| Crystal | Symmetry | System | Theory | Computed Eg [eV] |
|---|---|---|---|---|
| orthorhombic Au3In2Bi | Cmcm, No. 63 | (010)-oriented surface, thickness t = 11.5 Å | HSE06 | 0.00 |